First-principles data

At the r2SCAN meta-GGA level, a (01-18)-oriented surface of LiTa₃Os₄ [R-3m, #166] shows a work function Φ of 4.78 eV.